Calculated properties

At the HSE12s level, the (001) surface of orthorhombic WTi₃O₈ [Immm] (d_slab = 10.0 Å) shows a calculated band gap of 0.00 eV.

According to r²SCAN, a (112̄0)-oriented slab of TlCdInBr₆ (ca. 10 Å thick, outermost bromine exchanged for iodine) has a calculated band gap of 2.85 eV.

According to PBEsol, the (100) surface of tetragonal CrCu₈ [I4/mmm] (d_slab = 7.6 Å) has a calculated band gap of 0.00 eV.

According to HSEsol, the (010) surface of orthorhombic Cs₂CaClI₃ [Immm] (d_slab = 15.1 Å) has a calculated band gap of 4.58 eV.

At the HSE06+D3 level, a sheet of InSiS3 [P-31m] (1 layer) shows a calculated band gap of 2.94 eV.

According to HSE06, the (11-20) surface of InGa3PAs3 [R3m] (4.0 Å film) has a calculated band gap of 2.33 eV.

According to HSE03, the (110) surface of tetragonal CaYRh₂ [P4/mmm] (d_slab = 4.8 Å) has a calculated band gap of 0.00 eV.

At the PBEsol level, the (001) surface of orthorhombic YAu₃ [Pmmn] (d_slab = 10.2 Å) shows a calculated band gap of 0.00 eV.